When Ge (Fd-3m) is measured, the bulk modulus is 77.2 GPa (diamond, 298 K). Calculations on diamond-cubic Ge [Fd-3m] with LAK yield a bulk modulus K of 63 GPa. Calculations on GaInAsBi [P3m1] ((112̄0) in-plane biaxial strain of +1%) with LDA yield a cell volume per atom of 29.2 A^3/atom. Calculations on Ga₂PAs [P3m1] with GFN1-xTB (tight binding) yield a bulk modulus K of 63 GPa. With SevenNet-l3i5 (machine-learned potential), we obtain for CsLaCl₄ [R3̄m] a bulk modulus K of 19 GPa. With rVV10+U, we obtain for Mn₂OSe [P4̄m2] a magnetization M of 0.00 Bohr magnetons per atom. Calculations on Mn3HgOF6 [P63mc] with PBE+U yield a cell volume per atom of 12.9 A^3/atom. With PBE, we obtain for ZrVO₄ [Pmc2₁] (without spin polarization) (remark: doubtful: it includes the strain energy of another functional's geometry) an energy relative to the solution obtained from ferromagnetic initial spins of 195.4 meV per V atom. Calculations on Zr₂GeSiS₂ [P4̄m2] with PET-OMat-S (machine-learned potential) (remark: without LO-TO splitting) yield a maximum zone-center phonon frequency (no LO-TO splitting) of 310 1/cm. With PBEsol, we obtain for MgCu2Se2 [P-4m2] (+0.5% uniaxial strain along [100]) a computed bandgap of 0.00 eV. Experiment gives RhFe (Pm-3m) a = 2.987 Å (CsCl, antiferromagnetic phase). Calculations on B2 RhFe with PBE yield a crystal density of 9.708 g/cm³, an average nearest-neighbor distance ⟨dNN⟩ of 2.603 Å, a lattice parameter along the a axis of 3.006 Å and a ⟨d⟩ from the Fe site to its 8 NNs of 2.603 Å. Calculations on Co₂PtNi₂ [R3m] ((112̄0) in-plane biaxial strain of +1.2%) with PBEsol yield a magnetization M of 0.98 Bohr magnetons per atom. Calculations on CdZnSeTe [R3m] with MACE-MPA-0 (machine-learned potential) yield a formation enthalpy of -0.51 eV/atom.